Simulation summary

When ordered LiMg₀.₅Zn₀.₅As [#115] is calculated with DFT (PBEsol), the isotropic average of the lattice thermal conductivity tensor at 300 K is 5.117 W/(m K), the κ_L (⊥ c, 300 K) is 5.486 W/(m K), the c-axis lattice thermal conductivity at 300 K is 4.379 W/(m K) and the average lattice thermal conductivity of the isotopically pure crystal at 300 K is 5.270 W/(m K).

When anatase-type zirconium oxide [#141] is calculated with PET-OMat-S (machine-learned potential), the isotropic average of the lattice thermal conductivity tensor at 300 K is 13.23 W/(m K), the κ_L (⊥ c, 300 K) is 15.36 W/(m K), the c-axis lattice thermal conductivity at 300 K is 8.988 W/(m K) and the average lattice thermal conductivity of the isotopically pure crystal at 300 K is 13.36 W/(m K). As measured, ZrO2 (phase not stated) has a thermal conductivity of 0.0195 W/(cm K) (ceramic, 298 K) and a thermal conductivity of 2.09 W/(m K) (ceramic, 293 K, 3-10% porosity).

We ran PET-MAD-S 1.6 (machine-learned potential) on ordered AlP₀.₅Sb₀.₅ [#122] and found that its isotropic average of the lattice thermal conductivity tensor at 300 K is 25.61 W/(m K), its κ_L (⊥ c, 300 K) is 26.27 W/(m K), its c-axis lattice thermal conductivity at 300 K is 24.28 W/(m K) and its average lattice thermal conductivity of the isotopically pure crystal at 300 K is 25.92 W/(m K).

We ran PET-OMAD-S (machine-learned potential) on ordered In₀.₅Ga₀.₅P [#115] (4:4 superlattice) and found that its isotropic average of the lattice thermal conductivity tensor at 300 K is 25.80 W/(m K), its κ_L (⊥ c, 300 K) is 29.38 W/(m K), its c-axis lattice thermal conductivity at 300 K is 18.64 W/(m K) and its average lattice thermal conductivity of the isotopically pure crystal at 300 K is 26.41 W/(m K).

We ran PET-OMAD-S (machine-learned potential) on Ga₆P₅As [#25] and found that its isotropic average of the lattice thermal conductivity tensor at 300 K is 34.34 W/(m K) and its average lattice thermal conductivity of the isotopically pure crystal at 300 K is 35.62 W/(m K).

We ran PET-OMat-S+D3(BJ) (machine-learned potential) on ordered Cd₀.₂₅Zn₀.₇₅S [#38] and found that its isotropic average of the lattice thermal conductivity tensor at 300 K is 4.779 W/(m K) and its average lattice thermal conductivity of the isotopically pure crystal at 300 K is 4.891 W/(m K).

When SrTiN₂ [#129] is calculated with PET-OMAD-S (machine-learned potential), the isotropic average of the lattice thermal conductivity tensor at 300 K is 8.152 W/(m K), the κ_L (⊥ c, 300 K) is 8.723 W/(m K), the c-axis lattice thermal conductivity at 300 K is 7.010 W/(m K) and the average lattice thermal conductivity of the isotopically pure crystal at 300 K is 8.197 W/(m K).

We ran PET-OMat-S (machine-learned potential) on MgZn3O4 [R-3m] and found that its isotropic average of the lattice thermal conductivity tensor at 300 K is 4.064 W/(m K), its κ_L (⊥ c, 300 K) is 4.635 W/(m K), its c-axis lattice thermal conductivity at 300 K is 2.921 W/(m K) and its average lattice thermal conductivity of the isotopically pure crystal at 300 K is 4.103 W/(m K).

When YIn₃Cu₄O₈ [#166] is calculated with PET-OMAD-S (machine-learned potential), the isotropic average of the lattice thermal conductivity tensor at 300 K is 7.069 W/(m K), the κ_L (⊥ c, 300 K) is 5.905 W/(m K), the c-axis lattice thermal conductivity at 300 K is 9.396 W/(m K) and the average lattice thermal conductivity of the isotopically pure crystal at 300 K is 7.131 W/(m K).

We ran DFT (PBEsol) on Si₄GeC₃ [#215] (remark: metallic, and in good metals electrons carry most of the heat; the lattice part leaves out scattering by electrons, so may be too high) and found that its isotropic average of the lattice thermal conductivity tensor at 300 K is 68.35 W/(m K) and its average lattice thermal conductivity of the isotopically pure crystal at 300 K is 80.82 W/(m K).

When AlGa7N8 [P3m1] is calculated with r2SCAN meta-GGA, the isotropic average of the lattice thermal conductivity tensor at 300 K is 136.5 W/(m K), the κ_L (⊥ c, 300 K) is 135.1 W/(m K), the c-axis lattice thermal conductivity at 300 K is 139.3 W/(m K) and the average lattice thermal conductivity of the isotopically pure crystal at 300 K is 147.5 W/(m K).

We ran PET-OMAD-S+D3(BJ) (machine-learned potential) on 1T-HfS2 [P-3m1] (+4.5% shear strain between [1-100] and [11-20]) and found that its isotropic average of the lattice thermal conductivity tensor at 300 K is 11.69 W/(m K), its κ_L (⊥ c, 300 K) is 15.76 W/(m K), its c-axis lattice thermal conductivity at 300 K is 3.544 W/(m K) and its average lattice thermal conductivity of the isotopically pure crystal at 300 K is 11.79 W/(m K).

When delafossite YCuO₂ [#166] (shear strain of +3% between the [11-20] and [1-100] directions) is calculated with DFT (PBEsol) (remark: doubtful: differences from other cells or methods may come from unequal k-meshes, smearings or other settings), the isotropic average of the lattice thermal conductivity tensor at 300 K is 15.95 W/(m K), the κ_L (⊥ c, 300 K) is 14.70 W/(m K), the c-axis lattice thermal conductivity at 300 K is 18.45 W/(m K) and the average lattice thermal conductivity of the isotopically pure crystal at 300 K is 16.15 W/(m K).

We ran PET-MAD-S 1.6 (machine-learned potential) on beta-cristobalite silicon dioxide [#122] and found that its isotropic average of the lattice thermal conductivity tensor at 300 K is 14.58 W/(m K), its κ_L (⊥ c, 300 K) is 15.57 W/(m K), its c-axis lattice thermal conductivity at 300 K is 12.59 W/(m K) and its average lattice thermal conductivity of the isotopically pure crystal at 300 K is 14.60 W/(m K). When SiO2 (amorphous, fused quartz glass) is measured, the thermal conductivity is 1.4 W/(m K). When SiO2 (quartz, P3121) is measured, the thermal conductivity is 0.0621 W/(cm K) (single crystal, in the basal plane, 300 K, recommended values, high purity) and the thermal conductivity is 10 W/(m K) (single crystal, along c, 300 K).

When beta-gallia (uniaxially strained by +2% along [010]) is calculated with PET-MAD-S 1.6 (machine-learned potential), the isotropic average of the lattice thermal conductivity tensor at 300 K is 14.22 W/(m K) and the average lattice thermal conductivity of the isotopically pure crystal at 300 K is 14.34 W/(m K). Experimentally, unstrained Ga2O3 (β, C2/m) has a thermal conductivity of 0.2 W/(cm K).

When In2SbBi [P-4m2] is calculated with r2SCAN meta-GGA (remark: doubtful: two programs disagree under PBEsol), the isotropic average of the lattice thermal conductivity tensor at 300 K is 6.537 W/(m K), the c-axis lattice thermal conductivity at 300 K is 6.185 W/(m K) and the average lattice thermal conductivity of the isotopically pure crystal at 300 K is 6.547 W/(m K).